Simulation summary

* Co(111) (Fm-3m)/Ge2Sb2Te5(0001) (P-3m1) interface: r2SCAN+rVV10 (remark: this method failed a lab check: work of separation) work of separation 1.36 J/m²
* Pmc21 AlInN2(100) [wurtzite (11-20)] on I41/amd TiO2(101): r2SCAN+rVV10 work of separation 1.63 J/m², shortest distance across 1.75 Å, interface dipole 0.577 eV
* SiGe(110) (F-43m)/BaMg2P2(0001) (P-3m1) interface: r2SCAN+rVV10 work of separation 0.975 J/m², shortest distance across 2.36 Å, interface dipole 1.97 eV
* As2Te3(201) (C2/m)/CuInSe2(110) (I-42d) interface: r2SCAN+rVV10 work of separation 0.291 J/m², shortest distance across 2.89 Å, interface dipole -0.702 eV
* Au(111) (Fm-3m)/ZnAl2Se4(001) (I-4) interface: r2SCAN+rVV10 (remark: this method failed a lab check: work of separation) work of separation 0.862 J/m²
* P4/nmm SrHCl(001) on Pm-3m BaSnO3(100), fit 2: r2SCAN+rVV10 work of separation 0.356 J/m², shortest distance across 2.80 Å, interface dipole -0.116 eV
* Pnma ThS2(011) on P4mm BaTiO3(110): r2SCAN+rVV10 work of separation 1.49 J/m², shortest distance across 2.14 Å, interface dipole 1.23 eV
* GeSb2Te4(0001) (R-3m)/SiC(110) (F-43m) interface: r2SCAN+rVV10 work of separation 0.760 J/m², shortest distance across 2.20 Å, interface dipole -0.608 eV